DFT results

Q: What does RPBE//rev-vdW-DF2 give for the splitting of adsorbed O2 into 2 adsorbed oxygen atoms on the iridium (111) surface bearing 3.1 acetylacetonate groups per square nanometer (1.61 nm² cell, acac: acetylacetonate) (remark: the layer has a lower arrangement that the search missed; the barrier may be far too high, as the path may not begin at the reactant's lowest pose; counts from the reactant's rearranged layer; the top may be too high, as its layer is in a higher form than the reactant's; the search may have missed a lower arrangement of the layer; any barrier to entering the layer is left out)?
A: The energy of the transition state relative to the gas-phase reactant is -0.28 eV.

Q: What does optB88-vdW//rev-vdW-DF2 give for the reaction Ru(cod)(CO)3* → Ru(CO)3* + cod* on Ru(0001) (cod: 1,5-cyclooctadiene) (remark: the same calculation in rev-vdW-DF2 missed its lab check)?
A: The energy of the transition state relative to the gas-phase reactant is -1.71 eV.

Q: What does RPBE//rev-vdW-DF2 give for cyclo[CH(SiI3)CHCHCHCH](ads) → cyclo[CH(SiI2)CHCHCHCH](ads) + I(ads) over Si-terminated NbSi2 (10-12) (remark: the surface itself rearranges; the barrier may be too low, as DFT didn't follow the whole path)?
A: The energy of the transition state relative to the gas-phase reactant is 0.94 eV.

Q: What does optB88-vdW//rev-vdW-DF2 give for Si2H6(ads) → 2 SiH3(ads) on CoSi2(111) with Si termination (remark: the same calculation in rev-vdW-DF2 missed its lab check)?
A: The energy of the transition state relative to the gas-phase reactant is 0.44 eV.

Task: estimate the rev-vdW-DF2 result for the reaction Al(iPr-amd)Cl2* → Al(iPr-amd)Cl* + Cl* on Al/Co-terminated CoAl(110) (iPr-amd: N,N'-diisopropylacetamidinate) (remark: this method missed its lab check).
Answer: energy of the transition state relative to the gas-phase reactant -1.47 eV

Q: What does RPBE//rev-vdW-DF2 give for the reaction Mo((CH3)3CN)2(N(CH3)2)2* → Mo((CH3)3CN)2(N(CH3)2)* + N(CH3)2* on Si-terminated Mo3Si(110) (remark: the barrier may be far too high, as the path may not begin at the reactant's lowest pose)?
A: The energy of the transition state relative to the gas-phase reactant is 0.87 eV.

Task: estimate the rev-vdW-DF2 result for the reaction HCN* → CH* + N* on Si/Ti-terminated C54-TiSi2(131) (axes a < b < c) (remark: this method missed its lab check).
Answer: energy of the transition state relative to the gas-phase reactant -1.44 eV

Q: What does rev-vdW-DF2 give for the reaction Ni(iPr-amd)2* → Ni(CH3CH(CH2)NC(CH3)NCH(CH3)CH3)(iPr-amd)* + H* on Al/Ni-terminated NiAl(110) precovered with 8.5 H per nm² (1.64 nm² cell, iPr-amd: N,N'-diisopropylacetamidinate) (remark: this method missed its lab check on clean surfaces' barriers; any barrier to entering the layer is left out)?
A: The energy of the transition state relative to the gas-phase reactant is 0.20 eV.

Task: estimate the r2SCAN+rVV10//rev-vdW-DF2 result for the reaction Mo(CH2CHCH2)Cp(CO)2* → Mo(CH2CHCH2)Cp(CO)* + CO* on Mo(110) precovered with 1.7 (Cp) per nm² (1.75 nm² cell) (remark: the same calculation in rev-vdW-DF2 missed its lab check on clean surfaces' barriers).
Answer: energy of the transition state relative to the gas-phase reactant -5.36 eV and energy of the transition state less that on the clean surface, both relative to the gas -0.03 eV

Q: What does RPBE//rev-vdW-DF2 give for the elementary step SiI2(CH3)2* + * → SiI(CH3)2* + I* on Cu(111)?
A: The energy of the transition state relative to the gas-phase reactant is 1.09 eV.

Q: What does RPBE//rev-vdW-DF2 give for the reaction Rh(acac)(CO)2* → Rh(acac)(CO)* + CO* on Rh(111) precovered with 5.1 O per nm² (1.57 nm² cell, acac: acetylacetonate)?
A: The energy of the transition state relative to the gas-phase reactant is 0.57 eV and the energy of the transition state less that on the clean surface, both relative to the gas is 1.01 eV.

Q: What does RPBE//rev-vdW-DF2 give for Si2Cl6(ads) → SiCl2SiCl3(ads) + Cl(ads) on MoSi2(112) (tetragonal, Si termination, O precoverage 9.7 nm⁻²) (1.24 nm² surface supercell) (remark: the layer has a lower arrangement that the search missed; the surface itself rearranges; counts from the reactant's rearranged layer; the search may have missed a lower arrangement of the layer; may include a further rebuilding of the surface; the barrier may be too low, as DFT didn't follow the whole path)?
A: The energy of the transition state relative to the gas-phase reactant is 1.53 eV.